First-principles data

| formula | space group | functional | result |
|---|---|---|---|
| CPO2NF2 | I-4 | r2SCAN+rVV10 | me* (∥ ab) 12 mₑ; effective mass of electrons along the crystallographic c axis 5.9 mₑ |
| Ga2 Ni9 Ti1 | P4/mmm, no. 123 | r²SCAN | incompressibility 207 GPa |
| RbBr·H2O | Pmma | r2SCAN+rVV10 | calculated Eg (direct) 4.82 eV |
| Cu1 Pd1 Ta3 | I4mm, no. 107 | r²SCAN | DOS at the Fermi level 0.55 per eV per atom |
| B4 Nb1 V1 | P6/mmm, no. 191 | r²SCAN | ⟨q_Bader⟩(Nb) 1.40 e; ⟨q_Bader⟩(V) 1.31 e; ⟨q_Bader⟩(B) -0.68 e |
| Ag3 Al6 Ga2 | R-3m, no. 166 | r²SCAN | unscreened intraband plasma energy 7.30 eV; smallest eigenvalue of the unscreened plasma frequency tensor 5.70 eV; position of the lowest plasmon resonance 13.76 eV; plasmonic quality factor −ε1/ε2 at 633 nm 1.5; solar absorptance of an opaque sample 14 %; daylight transmission at 10 nm thickness 10 % |
| BiWO2 | R-3m | r2SCAN+U | W spin moment magnitude (with SOC) 1.51 μ_B |
| P1 Te1 Zr2 | R3m, no. 160 | r²SCAN | occupation n_4d per Zr atom 3.2; occupied Zr 4d band centre relative to EF -3.19 eV; occupation n_3p per P atom 3.7; occupied P 3p band centre relative to EF -4.53 eV; occupation n_5s per Te atom 1.7; occupied Te 5s band centre relative to EF -12.74 eV |
| As3 Mn4 P1 | Pmm2, no. 25 | r²SCAN | volume 16.7 Å³ per atom |
| Fe3F8·2H2O | P-1, no. 2 | r2SCAN+U | magnetic moment per atom 0.24 Bohr magnetons per atom |
| Sc4Rh3Au | P4/mmm | r²SCAN | DOS at the Fermi level 0.38 per eV per atom |
| C14H26N2O8 | C2, no. 5 | r2SCAN+rVV10 | bulk-to-shear modulus ratio 2.09; speed of sound (longitudinal) 4.97 km s⁻¹; transverse sound velocity 2.69 km s⁻¹; mean sound velocity vm 3.00 km s⁻¹; T_Debye 443 K; lower limit of lattice thermal conductivity 1.4 W/(m·K) |
| BaTbAgS3 | C2/m | r2SCAN+rVV10 | incompressibility 64 GPa |
| CsRb2Pb2Br7 | C2/m | r2SCAN+rVV10 | density of states effective mass for electrons 0.94 mₑ; conduction band effective density of states Nc at room temperature 2.3e+19 per cm³; energy separation to the next conduction band 0.00 eV; hole mass 0.34 mₑ; effective hole mass for density of states calculations 0.63 mₑ; VB effective density of states at room temperature 1.3e+19 per cm³ |
| Ac1 N4 Na2 Tc1 | Pmn2_1, no. 31 | r²SCAN | valence-band separation Ev1 − Ev2 0.00 eV |
| Y8AuGe3Te4 | R-3m | r2SCAN+rVV10 | imaginary part of the interband dielectric function at 0.5 eV 27; imaginary part of the interband dielectric function at 0.75 eV 12; imaginary part of the interband dielectric function at 1 eV 12; imaginary part of the interband dielectric function at 1.25 eV 11; imaginary part of the interband dielectric function at 1.5 eV 9.6; imaginary part of the interband dielectric function at 2 eV 10 |